Simulation summary

When Cd3 Hg1 Te4 (space group R3m) (+2.25% uniaxial strain along [1-100]) is calculated with HSE06, the average transverse strain is -0.715 %.